crystal & space group & case & theory & remark & result \\
\hline
BaMg2AuZn & I4mm & neutral Ba-on-Mg antisite, 25-atom cell, from the pure elements & HSE06 & doubtful: it includes the strain energy of another functional's geometry & formation enthalpy 0.89 eV \\
ZrUS2Se2 & Pmn21 & - & PBEsol & - & atomic volume 19.5 Å3/atom \\